Computed values

At the hybrid DFT (HSE06) level, neutral Cu on the Pd site (Cu(Pd)) (site 2 of 2) in Pd3Cu3Sn2 in Pmm2 (32-atom cell, from the pure elements) (remark: doubtful: it includes the strain energy of another functional's geometry) shows a formation energy of 0.73 eV.
According to hybrid DFT (HSE06), Cs4HBr3 in Cmmm has an a of 10.18 Å, a b-axis lattice constant of 14.36 Å and a length of lattice vector c of 5.081 Å.
At the vdW-DF-cx level, Ta2MnSe4 in P-1 shows an electronic density of states near the Fermi level (within about 0.4 eV) of 0.377 states/eV per atom and a maximum site-projected spin moment of 4.035 Bohr magnetons.
According to DFT-PBEsol, Na8SbSe7 in Cm (middle pair) (remark: doubtful) has a pair interaction energy (negative = attractive) of -0.826 eV.
According to hybrid DFT (HSE06), Ga replacing Si (Ga(Si)) in zinc silicate-V in Imma (1 in 4) (remark: doubtful: it includes the strain energy of another functional's geometry) has a substitutional energy of 5.07 eV.
At the DFT (LDA) level, a ScNiAl(10-10) slab in P-62m (17.7 Å film) shows an electronic density of states near the Fermi level (within about 0.2 eV) of 0.855 states/eV per atom.
At the MS0 level, Ag2CdSiSSe3 in Cm shows a calculated minimum direct band gap of 1.001 eV.
At the DFT (r2SCAN) level, MgMnF4 in C2/c (remark: doubtful) shows a hole eff. mass (directional harmonic avg.) of 5.020 m_e.
At the hybrid DFT (HSE06) level, a Ga2Ge2O7(010) slab in P21/c (14.6 Å film) shows an E_surf of 0.99 J/m².
According to HISS, a Fe2Co3Pd3(11-20) slab in P3m1 (6.6 Å film) has a calculated energy gap of 0.00 eV.
According to LAK, As replacing Si (As(Si)) in magnesium orthosilicate (Mg2SiO4) in P-3m1 (1 in 6) has a total spin moment per cell of 1 Bohr magnetons and a maximum site-projected spin moment of 0.290 Bohr magnetons.
According to DFT-PBEsol, V2MoPd in P4/mmm has an average volume per atom of 14.0 Å3/atom.
At the WC level, a TiPdNiSn(110) slab in F-43m (6.6 Å film) (remark: doubtful: it includes the strain energy of another functional's geometry) shows an E_surf of 1.60 J/m².
At the DFT-PBEsol level, Be substituting for Ni in BaNiO3 in P63mc (1 in 6) shows a substitutional energy of -0.66 eV.
According to DFT-PBEsol, BaSrSn2N4 in I-4 has a Voigt–Reuss–Hill shear modulus of 29.93 GPa, a Hill-averaged Young's modulus of 80.59 GPa, a c11 of 207.0 GPa, a c12 of 66.24 GPa, a c13 of 67.22 GPa and a c33 of 77.03 GPa.
According to rev-vdW-DF2, Se replacing Te (Se(Te)) (site 2 of 2) in palladium ditelluride (PdTe2) in Pnma (1 in 16) has an electronic density of states near the Fermi level (within about 0.4 eV) of 0.456 states/eV per atom.